Simulation summary

Compound  Case  Method  Remark  Result
reaction Cu(P(CH3)3)(acac)* → Cu(P(CH3)3)* + acac* on Al-terminated θ-CuAl2(001) precovered with 2.7 CH3CH(CH2)CH3 per nm²  1.83 nm² cell, acac: acetylacetonate  rev-vdW-DF2  this method missed its lab check on clean surfaces' barriers; the surface itself rearranges; a bond is so stretched that an adsorbate may be little more than its pieces; the layer rearranges into a higher form than its reference, and a lower one may exist; an adsorbed state may be short-lived; it may split as it lands; the search may have missed a lower arrangement of the layer; no saddle, as the path falls straight to the products  energy of the highest point on the proposed path relative to the adsorbed reactant 0.00 eV
reaction Ru(chd)(CO)3* → Ru(chd)(CO)2* + CO* on Ru(10-15) precovered with 11.8 H per nm²  1.69 nm² cell, chd: 1,3-cyclohexadiene  r²SCAN+rVV10//rev-vdW-DF2  the same calculation in rev-vdW-DF2 missed its lab check on clean surfaces' barriers; an adsorbed state may be short-lived; no saddle, as the path falls straight to the products; the top lies below the separated reactants or products  energy of the highest point on the proposed path relative to the adsorbed reactant -0.20 eV
Si₂H₆* → SiH₃SiH₂* + H* on Si-terminated TiSi(210) (b < c < a)  -  RPBE//rev-vdW-DF2  an adsorbate has partly split; the barrier may be far too high, as the path may not begin at the reactant's lowest pose; no saddle, as the path falls straight to the products  energy of the highest point on the proposed path relative to the adsorbed reactant 0.41 eV
reaction Al(CH3)3* → Al(CH3)2* + CH3* on Al-terminated γ-TiAl(110) precovered with 3.7 CH3CH(CH3)O per nm²  lateral cell area: 1.37 nm²  optB88-vdW//rev-vdW-DF2  the same calculation in rev-vdW-DF2 missed its lab check on clean surfaces' barriers; an adsorbed state may be short-lived; it may split as it lands; the layer rearranges into a higher form than its reference, and a lower one may exist; the search may have missed a lower arrangement of the layer; the barrier may be far too high, as the top wasn't joined to the reactant; no saddle, as the path falls straight to the products  energy of the highest point on the proposed path relative to the adsorbed reactant 0.56 eV
the reaction BH2F* → BHF* + H* on Rh(100)  -  r²SCAN+rVV10//rev-vdW-DF2  the same calculation in rev-vdW-DF2 missed its lab check; no saddle, as the path falls straight to the products; further bonds break past the saddle  energy of the highest point on the proposed path relative to the adsorbed reactant 0.00 eV; E_a,app along the proposed path (gas-phase reactant as reference) -0.14 eV
Si₂H₆* → 2 SiH₃* reaction on silicon-terminated NiSi₂(111) carrying a 5.2 nm⁻² CH₂CHCH₂ precoverage  lateral cell area: 1.15 nm²  r²SCAN+rVV10//rev-vdW-DF2  the same calculation in rev-vdW-DF2 missed its lab check on clean surfaces' barriers; the surface itself rearranges; the layer rearranges into a lower form than its reference; the layer has a lower arrangement that the search missed; counts from the reactant's rearranged layer; the search may have missed a lower arrangement of the layer; no saddle, and the path may rise further  energy of the highest point on the proposed path relative to the adsorbed reactant 2.95 eV
the reaction Al(iPr-amd)(C2H5)2* → Al(C2H5)2* + iPr-amd* on Al-terminated Ni2Al3(10-11)  iPr-amd: N,N'-diisopropylacetamidinate  RPBE//rev-vdW-DF2  no saddle was found on the path; the reactant is unbound in this method, so this means little  energy of the highest point on the proposed path relative to the adsorbed reactant 0.38 eV
reaction Ni(CH3NC(CH3)NCH2)* → Ni* + CH3NC(CH3)NCH2* on Ni/Si-terminated NiSi(010) (axes b < a < c)  -  optB88-vdW//rev-vdW-DF2  the same calculation in rev-vdW-DF2 missed its lab check; the barrier may be far too high, as the top wasn't joined to the reactant; no saddle, as the path falls straight to the products  energy of the highest point on the proposed path relative to the adsorbed reactant 0.36 eV
reaction Co(tmeda)Cl2* → Co(tmeda)Cl* + Cl* on Si-terminated CoSi2(111) precovered with 6.1 I per nm²  1.49 nm² cell, tmeda: tetramethylethylenediamine  optB88-vdW//rev-vdW-DF2  the same calculation in rev-vdW-DF2 missed its lab check on clean surfaces' barriers; an adsorbed state may be short-lived; the layer rearranges into a higher form than its reference, and a lower one may exist; the search may have missed a lower arrangement of the layer; no saddle, and the path may rise further  energy of the highest point on the proposed path relative to the adsorbed reactant 0.86 eV
the reaction SiI4* → SiI3* + I* on Si/Ti-terminated Ti5Si3(0001)  -  optB88-vdW//rev-vdW-DF2  the same calculation in rev-vdW-DF2 missed its lab check; the program warned about an electronic state; an earlier saddle may be higher; it probably has a faster way to split; no saddle, and the path may rise further  energy of the highest point on the proposed path relative to the adsorbed reactant 0.00 eV; E_a,app along the proposed path (gas-phase reactant as reference) -2.38 eV
reaction AlH3(N(CH3)3)* → AlH2(N(CH3)3)* + H* on Al/Sc-terminated Al3Sc(111) precovered with 3.0 (Cp) per nm²  lateral cell area: 2.03 nm²  optB88-vdW//rev-vdW-DF2  the same calculation in rev-vdW-DF2 missed its lab check on clean surfaces' barriers; the surface itself rearranges; may include a further rebuilding of the surface; no saddle, as the path falls straight to the products  energy of the highest point on the proposed path relative to the adsorbed reactant 0.08 eV; E_a,app along the proposed path (gas-phase reactant as reference) -1.31 eV
the reaction Al(CH3CH(CH2)CH3)2(EtCp)* → Al(CH3CH(CH2)CH3)2* + (EtCp)* on Al-terminated RuAl(100)  -  r²SCAN+rVV10//rev-vdW-DF2  the same calculation in rev-vdW-DF2 missed its lab check; an adsorbate's ring lies on the surface, and has nearly left its metal; no saddle, and the path may rise further  energy of the highest point on the proposed path relative to the adsorbed reactant 0.09 eV
the reaction Ir(CH2CHCH2)3* → Ir(CH2CHCH2)2(CH2CHCH)* + H* on Ir(111) precovered with 3.7 NH per nm²  1.61 nm² cell  r²SCAN+rVV10//rev-vdW-DF2  the same calculation in rev-vdW-DF2 missed its lab check on clean surfaces' barriers; the layer rearranges into a lower form than its reference; counts from the reactant's rearranged layer; the top may be too high, as its layer is in a higher form than the reactant's; the search may have missed a lower arrangement of the layer; the barrier may be far too high, as the top wasn't joined to the reactant; the barrier may be too low, as DFT didn't follow the whole path; no saddle, as the path falls straight to the products  energy of the highest point on the proposed path relative to the adsorbed reactant 0.56 eV
SiH₂Cl₂* → SiHCl₂* + H* on Br-precovered, Si-terminated TaSi₂(101̄2) (7.9 Br/nm²)  lateral cell area: 1.53 nm²  optB88-vdW//rev-vdW-DF2  the same calculation in rev-vdW-DF2 missed its lab check on clean surfaces' barriers; the surface itself rearranges; an adsorbed state may be short-lived; it may split as it lands; the layer has a lower arrangement that the search missed; the layer rearranges into a higher form than its reference, and a lower one may exist; may include a further rebuilding of the surface; the barrier may be far too high, as the top wasn't joined to the reactant; no saddle, as the path falls straight to the products  energy of the highest point on the proposed path relative to the adsorbed reactant 1.79 eV
bond scission of adsorbed AlH₂(CH₃) that gives AlH₂* and CH₃* on the Al-terminated (100) surface of NiAl  -  optB88-vdW//rev-vdW-DF2  the same calculation in rev-vdW-DF2 missed its lab check; no saddle was found on the path  energy of the highest point on the proposed path relative to the adsorbed reactant 0.64 eV; E_a,app along the proposed path (gas-phase reactant as reference) -2.10 eV
the reaction O2* → 2 O* on Hf/N-terminated HfN(100)  -  optB88-vdW//rev-vdW-DF2  the same calculation in rev-vdW-DF2 missed its lab check; no saddle was found on the path  energy of the highest point on the proposed path relative to the adsorbed reactant 0.00 eV; E_a,app along the proposed path (gas-phase reactant as reference) -4.39 eV